First-principles data

ωB97X-D3(BJ) run on gaseous MoO2Cl(NEtMe)⁺, doublet, cation of: chloro(ethylmethylamido)dioxomolybdenum (remark: the ion is at best metastable) finished: zero-point energy correction = 3.202 eV
HSE06 on r2SCAN geometries run on amorphous InGaZnO4 of low density (4.75 g/cm³), O atom (neighbours Ga at 1.85 Å (which has 4 O), Ga at 1.89 Å (3 O), In at 2.21 Å (5 O), In at 2.58 Å (5 O); 3.02 Å from the defect) at interstitial H (charge -1; as H on metal; nearest metals Ga at 1.5 Å, Ga at 3.2 Å and In at 4.0 Å) (remark: such values missed their lab check; a learned potential made the glass; usually not the lowest form at this charge; the sign means little, as η is near 1) finished: ¹⁷O quadrupole coupling constant (C_Q) = -3.41 MHz, η (EFG) = 0.94
rev-vdW-DF2 run on H-passivated Si(111) surface with one H per top-layer Si, ordered monolayer of the alkyne C12H5F17 (Si-H* + R-C≡CH → Si-CH=CHR*, R = 1H,1H,2H,2H-perfluorodecyl), 2.61 molecules/nm², 1 per cell (remark: this kind of calculation missed its lab check; such changes were mostly too negative) finished: change in work function after coating, taken as the vacuum-level step with band bending neglected = 0.64 eV
transition-state theory on r2SCAN+rVV10 run on bare Ru(0001), reaction Ta(NMe2)5 → Ta(NMe2)4* + NMe2* (Ta(NMe2)5 = pentakis(dimethylamido)tantalum) at a full inhibitor layer of acetic acid (bound by AcOH → C2H3O2* + ½ H2; 7.6 per nm²), less one molecule per cell,, 1.57 nm² cell, gas at 10 Pa (remark: not checked against measurements; a surface atom is drawn up, over an unknown barrier; from a constrained structure, not a true saddle; the final products' energy is unknown; with estimated vibrations) finished: log10 of the site-normalised net rate (s⁻¹) at 150 °C, parallel reactions not considered = -80.8, log10 of the site-normalised net rate (s⁻¹) at 250 °C, parallel reactions not considered = -66.7, log10 of the site-normalised net rate (s⁻¹) at 350 °C, parallel reactions not considered = -57.0
transition-state theory on HSE06-D3(BJ)//r2SCAN+rVV10 run on amorphous SiO2 with 4.1 OH per nm², reaction C4H12NSi* + NH3 → C4H14N2Si + H* at a full inhibitor layer of bis(dimethylamino)dimethylsilane (bound by SiMe2(NMe2)2 + H* → SiC4H12N* + C2H7N; 2.1 per nm²), 1.45 nm² cell, gas at 10 Pa (remark: r2SCAN+rVV10 missed its lab check on layers' densities and losses; one patch of a glass that a learned potential made; the loss may only thin the layer; the slab has a lower form) finished: log10 of the site-normalised net rate (s⁻¹) at 150 °C, parallel reactions not considered = -10.6, log10 of the site-normalised net rate (s⁻¹) at 250 °C, parallel reactions not considered = -8.5, log10 of the site-normalised net rate (s⁻¹) at 350 °C, parallel reactions not considered = -7.1, log10 of the site-normalised net rate (s⁻¹) at 450 °C, parallel reactions not considered = -6.1
PBE0-D3(BJ) run on gas-phase reaction Sn(SiMe3)4 → Sn(SiMe3)3 + SiMe3 finished: initial-state Sn-Si bond length for the ligand that is lost = 2.567 Å, total Wiberg-Mayer bond order to the leaving ligand = 0.92, relaxed bond stiffness (inverse compliance) of the bond being cleaved = 132 N/m, Σq_Bader over the atoms of the leaving ligand, reactant state = 0.00 e, bond snapping energy (electronic, unrelaxed fragments) = 284 kJ mol⁻¹
transition-state theory on r2SCAN+rVV10 (no better than guessing on published processes) run on bare Ru(0001) versus methylated amorphous SiO2 (a model of SiOCH), with 2.8 Si-CH3 and 1.4 OH per nm², initial uptake of (2,4-dimethylpentadienyl)(ethylcyclopentadienyl)ruthenium after the inhibitor 3-hexyne (100 Pa; a full layer wherever it stays), precursor at 10 Pa (remark: this method missed its lab check on sticking probabilities; first steps on ideal surfaces, not a film's selectivity; one patch of a glass that a learned potential made; the slab may have a lower form; this approach missed its lab check on selectivity; uptake on Ru(0001) is rough; uptake on SiOCH may be too low) finished: base-10 logarithm of the uptake rate on Ru(0001) relative to SiOCH at 250 °C = -7.2, base-10 logarithm of the uptake rate on Ru(0001) relative to SiOCH at 350 °C = -6.6
r2SCAN+rVV10//rev-vdW-DF2 run on reaction [RuCl2(CO)3]2(g) + 8 SiHCl3(g) → Ru2Si3(s) + 5 SiCl4(g) + 6 CO(g) + 8 HCl(g) (remark: this method missed its lab check, putting depositions too far uphill) finished: reaction energy without zero-point or thermal corrections = 6.96 eV, Gibbs reaction energy at 200 °C, all gases at 1 bar each = 0.25 eV, Gibbs reaction energy at 300 °C, all gases at 1 bar each = -1.02 eV, Gibbs reaction energy at 400 °C, all gases at 1 bar each = -2.29 eV